DFT results

amorphous SiO2 with 4.1×10¹⁴ OH/cm², reaction C11H19O2* + H2O → Hthd + OH* at a full inhibitor layer of 2,2,6,6-tetramethyl-3,5-heptanedione (enol) (bound by Hthd + OH* → C11H19O2* + H2O; 1.4 per nm²), 10 Pa gas pressure, 1.45 nm² cell by transition-state theory on r²SCAN+rVV10 (remark: this method missed its lab check on layers' densities and losses; one patch of a glass that a learned potential made; the loss may only thin the layer; the reference surface relaxed to a lower form; the slab has a lower form) => base-10 logarithm of the per-site net rate in s⁻¹ at 150 °C, assuming no competing reactions -8.2, base-10 logarithm of the per-site net rate in s⁻¹ at 250 °C, assuming no competing reactions -6.5, base-10 logarithm of the per-site net rate in s⁻¹ at 350 °C, assuming no competing reactions -5.4, base-10 logarithm of the per-site net rate in s⁻¹ at 450 °C, assuming no competing reactions -4.6